{"formula": "CsKAu4P2", "sg": "I-4m2", "xc": "r2SCAN+rVV10 shifted to the HSE06 gap", "n⊥c (λ = 589 nm)": 2.41, "index of refraction along c at a wavelength of 589 nm": 4.95}
{"formula": "Si2HI", "sg": "P21", "xc": "r2SCAN+rVV10 shifted to the HSE06 gap", "refractive index n for 589 nm light polarised at 6° to the c axis": 2.48, "RI at 589 nm (almost normal to the bc plane)": 2.57, "refractive index nb at 589 nm": 2.65}
{"formula": "V5O12", "sg": "C2", "xc": "r2SCAN+U shifted to the HSE06 gap", "refractive index for 589 nm light polarised at an angle of 28° to the a-axis": 2.15, "refractive index nb at 589 nm": 2.24, "refractive index n for 589 nm light polarised at 48° to the c axis": 2.29}
{"formula": "ScGa2AlS6", "sg": "C2/c", "xc": "r2SCAN shifted to the HSE06 gap", "refractive index for 589 nm light polarised at an angle of 4° to the a-axis": 2.60, "refractive index nb at 589 nm": 2.63, "refractive index at 589 nm nearly normal to the ab plane": 2.64}